| Compound | Symmetry | Case | Functional | Result |
|---|---|---|---|---|
| SnCu3O5 | P1, No. 1 | - | r²SCAN+rVV10 | E_f -1.02 eV/atom |
| CuBa2SbO6 | Fm-3m, No. 225 | - | r²SCAN+U | total magnetic moment per atom 0.00 μ_B/atom |
| chromium disulfide | I-42d, No. 122 | - | r²SCAN+rVV10 | cell volume per atom 22.0 Å3/atom |
| Ru3P4 | C2/m, No. 12 | - | r²SCAN+rVV10 | cell volume per atom 13.9 Å3/atom |
| PtSeO3 | P2_1/m, No. 11 | - | r²SCAN+rVV10 | cell volume per atom 14.6 Å3/atom |
| CoPd5Si3 | Amm2 | - | PBEsol | crystallographic density Dx 9.25 g/cm³; decomposition energy (negative if stable) 101 meV per atom; DOS at EF 0.40 per eV per atom |
| WCs4S5 | P2_1, No. 4 | - | r2SCAN | E_f -1.19 eV/atom |
| LiAgTe | I-4c2 | no spin | r²SCAN+rVV10 | modulus of rigidity (G) 13.8 GPa; tensile modulus 37.1 GPa |